First-principles data

Task: estimate the r2SCAN+rVV10, without spin-orbit coupling, at 300 K result for MgBe$_{3}$Te$_{4}$ (Pmn2$_{1}$, No. 31).
Answer: conduction-band density of states effective mass 0.70 m₀ and density of states effective mass of holes m$_{dh}$ 0.82 m₀

Q: What does r2SCAN give for CaSm$_{2}$Ga$_{2}$O$_{7}$ (Cc, No. 9) (remark: 4f moments left out)?
A: The magnetic moment is 0.00 μ_B/atom.

Task: estimate the r2SCAN result for WOs$_{5}$Al$_{7}$ (I4mm, No. 107).
Answer: plasma frequency for light polarized along a 4.51 eV, plasma frequency ω$_{p}$ along b 4.51 eV and unscreened plasma frequency along c 0.26 eV

Task: estimate the r2SCAN+rVV10 result for NaSc6RuI12 (R-3, rhombohedral).
Answer: shear modulus 15 GPa and Young's modulus 37 GPa

Q: What does r2SCAN give for Hf$_{2}$TiO$_{6}$ (Cc, No. 9)?
A: The theoretical E$_{g}$ (direct) is 3.67 eV.

Q: What does RPBE give for wurtzite InSb (P63mc) (remark: relaxed again to a volume 9% larger than its try's)?
A: The E$_{ad}$ of H using RPBE is 0.88 eV.

Q: What does r2SCAN+rVV10 give for Li$_{4}$AgI$_{5}$ (I$\bar{4}$, No. 82)?
A: The theoretical energy gap is 3.99 eV.

Q: What does r2SCAN give for CsLa$_{7}$Ge$_{3}$Te$_{5}$ (P2$_{1}$/m, No. 11)?
A: The density is 5.73 g/cc, the energy relative to the most stable decomposition products is 11 meV per atom and the E$_{coh}$ is 4.75 eV/atom.

Q: What does r2SCAN+rVV10 give for Cs$_{2}$MgBr$_{4}$ (I4/mmm, No. 139)?
A: The formation energy per atom is -1.94 eV/atom.

Task: estimate the HSE06 result for Na$_{7}$Ti$_{12}$O$_{28}$ (Pm, No. 6).
Answer: theoretical energy gap 2.73 eV

Q: What does the study of a defect (r2SCAN+rVV10, against HSE06's band edges, with one trapped carrier's self-interaction removed) give for K on Ba's site in Ba4Pt2HfTiO12 (R-3m)?
A: The E$_{form}$ (mid-gap Fermi level, growth conditions favoring the defect) is 0.09 eV.

Q: What does r2SCAN+rVV10 give for RbNa$_{3}$O$_{2}$ (R$\bar{3}$m, No. 166)?
A: The magnetic moment is 0.00 μ_B/atom.

Q: What does r2SCAN give for VRu2 (Immm)?
A: The density is 10.38 g/cc, the E$_{coh}$ is 5.77 eV/atom and the density of states at the Fermi energy is 1.203 per eV per atom.

Task: estimate the r2SCAN result for the (001) surface plane of Ba$_{4}$Sb$_{2}$Te (I$\bar{4}$2d, No. 122) (remark: may be polar).
Answer: surface energy σ 0.55 J/m2

Task: estimate the r2SCAN result for the (010) surface plane of Na$_{2}$ZnGeO$_{4}$ (Pc, No. 7).
Answer: surface energy σ 0.64 J/m2

Task: estimate the r2SCAN result for Hf$_{5}$Pb$_{2}$C$_{3}$ (I4/mmm, No. 139).
Answer: formation energy per atom -0.62 eV/atom

Task: estimate the r2SCAN+D4 result for ErCl$_{2}$ (P6$_{3}$/mmc, No. 194).
Answer: average volume per atom 25.0 Å3/atom

Task: estimate the r2SCAN result for Ti4Ag4C3 (R-3m).
Answer: average volume per atom 13.8 Å3/atom

Q: What does PBEsol give for NaMg$_{3}$Pt$_{2}$Ga$_{2}$ (P3m1, No. 156)?
A: The average volume per atom is 18.2 Å3/atom.

Q: What does r2SCAN+rVV10 give for Mg$_{2}$BN$_{2}$Cl (P$\bar{6}$m2, No. 187) (face: (0 0 1)) (remark: with most of the surface rearranged)?
A: The area fraction of {0001} facets in the Wulff shape is 49 %.

Task: estimate the HSE06 result for ScB$_{3}$C$_{3}$ (P$\bar{6}$2m, No. 189).
Answer: theoretical energy gap 0.98 eV

Task: estimate the r2SCAN+rVV10 result for the (21-30) surface of Sc4AlZrN4 (P63/mmc).
Answer: electron work function 2.61 eV

Q: What does r2SCAN give for the (112) surface plane of TiAl3-type HfGa$_{3}$?
A: The electron work function is 3.98 eV.

Task: estimate the HSE06+D3 result for CsCaMgBiTe (Pnma, No. 62).
Answer: formation energy per atom -0.98 eV/atom